First-principles data

monoclinic (P21/c) HfO₂ where Sc occupies 3.12% of the cation sites and F occupies 1.56% of the anion sites, stress-free, one quasi-random Hf31ScO63F cell by r2SCAN+rVV10 → average Bader charge of Sc 2.14 e, average Bader charge of Hf 2.72 e, average Bader charge of O -1.36 e, average Bader charge of F -0.80 e